Calculated properties

Calculations on the (001) surface of AgFeAs (P4/nmm) (18.0 Å film) with GGA-PBEsol (remark: doubtful) yield a surface energy of 0.88 J/m2.

Calculations on the Ba1 N2 Si1(001) surface (#64) (11.3 Å film) with RPBE (remark: doubtful: it includes the strain energy of another functional's geometry) yield a surface energy of 1.11 J/m2.

Calculations on the Cd1 Zn1(11-20) surface (#187) (10.2 Å film) with GGA-PBEsol (remark: doubtful: it includes the strain energy of another functional's geometry) yield a surface energy of 0.64 J/m2.

Calculations on the (010) surface of WMoGe2Si2 (Amm2) (9.3 Å film) with PET-OMAD-S (machine-learned potential) yield a surface energy of 1.90 J/m2.

Calculations on the orthorhombic ZnSb(010) surface (#61) (3.8 Å film) with GGA-PBEsol yield a surface energy of 0.41 J/m2.

Calculations on the As2 S6 Ti1 Tl2(10-10) surface (#147) (11.4 Å film) with GGA-PBE yield a surface energy of 0.25 J/m2.

Calculations on the Li1 Na3 S4(11-20) surface (#187) (8.6 Å film) with GGA-PBEsol yield a surface energy of 0.37 J/m2.

With revPBE, we obtain for the Ca1 Cl2(110) surface (#225) (9.4 Å film) (remark: doubtful: it includes the strain energy of another functional's geometry) a surface energy of 0.10 J/m2.

With vdW-DF, we obtain for the (010) surface of TiMoCu2 (Pmn21) (9.6 Å film) a surface energy of 1.27 J/m2.

With r²SCAN, we obtain for the cubic ZnS(110) surface (9.5 Å film) (remark: doubtful: it includes the strain energy of another functional's geometry) a surface energy of 0.55 J/m2.

Calculations on the Cd3 S5 Zn2(010) surface (#8) (8.1 Å film) with PET-OMAD-S (machine-learned potential) yield a surface energy of 0.42 J/m2.

Calculations on the β-Ge3N4(0001) surface (4.7 Å film) with PBE+D3 (remark: doubtful: it includes the strain energy of another functional's geometry) yield a surface energy of 2.13 J/m2.

With PET-OMat-S (machine-learned potential), we obtain for the Ge2 Ni1 Pd1(010) surface (#26) (18.0 Å film) a surface energy of 1.25 J/m2.

Calculations on the As1 Ca2(100) surface (#139) (6.9 Å film) with GGA-PBE yield a surface energy of 0.61 J/m2.

With GGA-PBE, we obtain for the (11-20) surface of Ca2P (R-3m) (18.7 Å film) a surface energy of 0.64 J/m2.

With GGA-PBE, we obtain for the As1 Cu1 Si1 Zr1(100) surface (#129) (9.1 Å film) (remark: doubtful: it includes the strain energy of another functional's geometry) a surface energy of 1.59 J/m2.

Calculations on the (100) surface of SnSiO4 (Pmn21) (4.4 Å film) with GGA-PBEsol yield a surface energy of 1.76 J/m2.

Calculations on the Pt6 S1 Te5(010) surface (#8) (11.7 Å film) with GGA-PBE (remark: doubtful: it includes the strain energy of another functional's geometry) yield a surface energy of 0.88 J/m2.

Calculations on the Co1 Mg1 O2(100) surface (#31) (9.8 Å film) with rigid-ion Morse (force field) (remark: not the ground state) yield a surface energy of 1.24 J/m2.

With DFT-LDA, we obtain for the Ge5 S1 Te4(010) surface (#8) (6.1 Å film) (remark: doubtful: it includes the strain energy of another functional's geometry) a surface energy of 0.52 J/m2.

Calculations on the Ga1 Ru3(0001) surface (#194) (4.3 Å film) with optB88-vdW (remark: doubtful: it includes the strain energy of another functional's geometry) yield a surface energy of 1.70 J/m2.

Calculations on the Ge2 Hf1 Pt1(010) surface (#31) (11.5 Å film) with optB86b-vdW (remark: doubtful: it includes the strain energy of another functional's geometry) yield a surface energy of 1.50 J/m2.

With PET-OMat-S (machine-learned potential), we obtain for the Al1 Mn1 Y1(100) surface (#129) (4.2 Å film) a surface energy of 1.27 J/m2.

Calculations on the Hf1 Ti3(0001) surface (#194) (4.7 Å film) with r²SCAN yield a surface energy of 1.92 J/m2.